TlSbO₂ (#99) was studied in PBE+D3(BJ), where its electron effective mass m* equals 0.31 mₑ.
Within MACE-MPA-0+D3(BJ) (machine-learned potential), MgZnSi2O6 (R3) is found to have a K0 of 197 GPa.
Within PBE, Mn₂FeTe₃ (#155) ((0001) biaxial strain, ε = -2.25%) is found to have a strain perpendicular to the (0001) plane of 2.906 %.
SiC (#194) was studied in PBEsol, where its elastic stiffness coefficient c33 equals 524.5 GPa and its elastic stiffness coefficient c44 equals 99.79 GPa.
Within PBEsol, AlIn₃P₄ (#215) (remark: doubtful) is found to have a mean electronic dielectric constant ε∞ of 10.32 and a polarization-averaged long-wavelength refractive index of 3.212.
Li₃TaO₄ (#31) (under uniaxial strain of +1% in the [001] direction, other dimensions fixed) was studied in PBEsol, where its elastic strain energy equals 0.174 meV/atom and its uniaxial tensile stress (negative in compression) equals 0.529 GPa.
Ba₂SnTiO₆ (#99) (shear strain of +1.5% between the [001] and [100] directions) was studied in rigid-ion Morse (force field) (remark: doubtful), where its elastic strain energy equals 1.053 meV/atom and its shear stress equals 1.677 GPa.
Within SCC-DFTB (tight binding), hcp Ag ((112̄0) in-plane biaxial strain of +1.5%, no out-of-plane cell relaxation) is found to have a calculated band gap of 0.00 eV. Measurements on unstrained Ag (Fm-3m) find a band gap of 0 eV (a metal, no gap).
IrNi3Si4 (R3) was studied in PBE, where its average DOS within approximately ±0.2 eV of the Fermi level equals 0.268 states/eV per atom.
Within rVV10, B₂NP (#187) is found to have a ΔHf of 0.09 eV/atom.
Sn2S3Te (P3m1) was studied in rev-vdW-DF2, where its average DOS within approximately ±0.4 eV of the Fermi level equals 0.265 states/eV per atom.
Within PET-OMAD-S (machine-learned potential), HfTaC₂ (#123) (pressure: 5 GPa) (remark: without LO-TO splitting) is found to have an ω_max(Γ) of 652 cm^-1.
Within PBEsol, FeCoNi (Imm2) (-2% uniaxial strain along [100]) is found to have an average DOS within approximately ±0.2 eV of the Fermi level of 1.107 states/eV per atom, an avg. Fermi velocity vF of 2.500 10⁵ m/s, a degree of spin polarisation around EF of -61.20 %, a largest single-site spin moment (m_max) of 2.457 Bohr magnetons, an elastic strain energy of 3.385 meV/atom and a uniaxial tensile stress (negative in compression) of -5.409 GPa.
hexagonal La₂O₃ was studied in HSEsol, where its calculated band gap equals 5.30 eV. In experiments on La2O3 (P-3m1), the band gap is 6.0 eV.
cubic Laves phase LuAl₂ was studied in WC, where its mean atomic volume equals 18.8 Å3/atom.
A sheet of GeSb₂SeTe₃ was studied in r²SCAN, where its calculated Eg (direct) equals 0.888 eV.
Within AM05, La2CoTiO6 (P4/mmm) is found to have a calculated band gap of 0.00 eV.
Within MACE-MPA-0 (machine-learned potential), Ga₃PSb₂ (#44) (in the Ga₃AsSb₂ lattice) (remark: without LO-TO splitting) is found to have an ω_max(Γ) of 316 cm^-1.
Within HSE06@PBE, AgAu₃O₂ (#166) is found to have a calculated band gap of 1.64 eV.
Within MACE-MPA-0 (machine-learned potential), Cr3Mn3Pt2 (P-6m2) (remark: without LO-TO splitting) is found to have an ω_max(Γ) of 235 cm^-1.
Within WC, alpha-CaH₂ (remark: doubtful: the result may have an error that comes from the set-up or the analysis) is found to have an electron effective mass m* of 0.75 mₑ.
ScTaO₄ (#65) ((001) biaxial strain, ε = +1.6%) was studied in PBEsol, where its calculated band gap equals 2.48 eV.
Within PET-MAD-S 1.6 (machine-learned potential), GaY₂BSb₄ (#6) is found to have a minimum optical phonon frequency ω_min at the Γ point (imaginary modes negative) of 52.49 cm^-1.
Within LDA, hcp Tm ((0001) biaxial strain, ε = +1.5%) is found to have a cell parameter a of 3.460 Å, a c-axis lattice parameter of 5.584 Å, a D_calc of 9.691 g/cm³, a mean nearest-neighbour distance of 3.433 Å, a smallest first-neighbour distance of thulium of 3.433 Å and a first-shell Tm bond distance (max.) of 3.460 Å. As measured, unstrained Tm (P63/mmc) has a density of 9.33 g/cm³ (298 K, X-ray density). As measured, unstrained Tm (hexagonal, P63/mmc) has a = 3.54 Å.